DFT results

NbCo2Cu (Fm-3m), V_Co^{0} center, 32-atom supercell, referenced to the pure elements / PBEsol / formation energy E_f 1.2 eV
La2CoCrO6 (R-3), V_La^{0} center, 40-atom supercell, referenced to the pure elements / SOGGA / formation energy E_f 7.7 eV
TiRuZn (I4mm), neutral Zn-on-Ru antisite, 27-atom cell, from the pure elements / PBEsol / formation energy E_f 1.4 eV
YSc2N3 (P-3m1), neutral Y vacancy, 24-atom cell, from the pure elements / PBEsol / formation energy E_f 8.7 eV
SrMg6Au4 (P-6m2), neutral Au vacancy (9-fold site), 33-atom cell, from the pure elements / HSE06 (remark: doubtful: it includes the strain energy of another functional's geometry) / formation energy E_f 2.0 eV
Ba2HgS3 (Pnma), V_S^{0} center (site 3 of 3), 48-atom supercell, referenced to the pure elements / r2SCAN / formation energy E_f 1.8 eV
FeMn2S4 (Cm), V_Fe^{0} center, 28-atom supercell, referenced to the pure elements / HSE06 (remark: doubtful: it includes the strain energy of another functional's geometry) / formation energy E_f 1.8 eV
InGaAs2 (R3), V_In^{0} center (site 2 of 2), 32-atom supercell, referenced to the pure elements / HSE06 (remark: doubtful: it includes the strain energy of another functional's geometry) / formation energy E_f 2.8 eV
Ag3VSe4 (P-43m), neutral Se vacancy, 32-atom cell, from the pure elements / r²SCAN+D3(BJ) / formation energy E_f 1.6 eV
HfZrAsP (R3m), N_i^{0} center, 28-atom supercell, referenced to the pure elements / HSE06 (remark: doubtful: it includes the strain energy of another functional's geometry) / formation energy E_f 0.8 eV
KPdH (Cmcm), neutral K vacancy, 36-atom cell, from the pure elements / r2SCAN / formation energy E_f 2.5 eV
KTlAu2Te2 (P-3m1), V_Tl^{0} center, 24-atom supercell, referenced to the pure elements / optB88-vdW (remark: doubtful: it includes the strain energy of another functional's geometry) / formation energy E_f 1.1 eV
Ti2Ta2GeSi (P4mm), V_Ge^{0} center, 24-atom supercell, referenced to the pure elements / PBEsol / formation energy E_f 3.9 eV
Pd2P (P31m), H_i^{0} center, 27-atom host supercell, P-rich regime / HSE06 (remark: doubtful: it includes the strain energy of another functional's geometry) / formation energy E_f 0.7 eV
ZrTi3NbN5 (R3m), Nb_Zr^{0} center, 40-atom supercell, referenced to the pure elements / GAM (remark: doubtful: it includes the strain energy of another functional's geometry) / formation energy E_f 0.9 eV
La3AgAl3Ge2 (P31m), neutral Ge interstitial, 27-atom cell, from the pure elements / PBEsol / formation energy E_f 1.0 eV
Ge5Si4C (Imm2), V_Si^{0} center (site 2 of 4), 50-atom supercell, referenced to the pure elements / LDA (remark: doubtful: it includes the strain energy of another functional's geometry) / formation energy E_f 2.8 eV
BaMg2Ag4Zn (R-3m), Ba_i^{0} center, 32-atom supercell, referenced to the pure elements / PBEsol / formation energy E_f 1.7 eV
Ge11Si (P1), Si_Ge^{0} center (site 2 of 6), 36-atom host supercell, Ge-rich regime / PBEsol / formation energy E_f 0.0 eV
Sr3Rh2Cu (R-3c), V_Rh^{0} center, 24-atom supercell, referenced to the pure elements / r²SCAN+rVV10 / formation energy E_f 0.7 eV
SrCuInSe3 (P21/m), V_Cu^{0} center, 24-atom supercell, referenced to the pure elements / HSE06 (remark: doubtful: it includes the strain energy of another functional's geometry) / formation energy E_f 1.1 eV
In2SbBi (I-42d), V_In^{0} center, 32-atom supercell, referenced to the pure elements / HSE06 (remark: doubtful: it includes the strain energy of another functional's geometry) / formation energy E_f 2.6 eV
Ga5Al3As2Sb6 (Pm), V_Al^{0} center (next to 4 Sb), 32-atom supercell, referenced to the pure elements / HSE06 (remark: doubtful) / formation energy E_f 2.9 eV
SbVO4 (I41md), neutral Sb vacancy, 24-atom cell, from the pure elements / PBEsol / formation energy E_f 2.1 eV
MgPb3Sn2Te6 (P-1), Sn_Te^{0} center (next to 2 Mg, 3 Pb and 1 Sn), 36-atom supercell, referenced to the pure elements / PET-OMat-S (machine-learned potential) / formation energy E_f 1.9 eV
Cd5ZnS6 (R3), V_Cd^{0} center (site 3 of 3), 24-atom supercell, referenced to the pure elements / PBEsol (remark: doubtful) / formation energy E_f 4.0 eV
TiPt4Pd3Si8 (Pm), neutral Si vacancy (site 7 of 8), 32-atom cell, from the pure elements / r2SCAN / formation energy E_f 1.1 eV
TiCu4ZnAl2 (P4/mmm), Al_Zn^{0} center, 32-atom supercell, referenced to the pure elements / HSE06 (remark: doubtful: it includes the strain energy of another functional's geometry) / formation energy E_f -0.3 eV
ZrCu4Zn (F-43m), Cu_Zr^{0} center, 24-atom supercell, referenced to the pure elements / LDA / formation energy E_f 1.9 eV
La2NiZnO6 (C2/m), V_La^{0} center, 40-atom supercell, referenced to the pure elements / MS-PBEl (remark: doubtful: it includes the strain energy of another functional's geometry) / formation energy E_f 12.4 eV
ZrGe2Si3N8 (Imm2), Zr_Ge^{0} center, 28-atom supercell, referenced to the pure elements / HSE06 (remark: doubtful: it includes the strain energy of another functional's geometry) / formation energy E_f -2.5 eV
FePd6Zn5 (C2/m), He_i^{0} center, 24-atom supercell, referenced to the pure elements / PBEsol / formation energy E_f 3.9 eV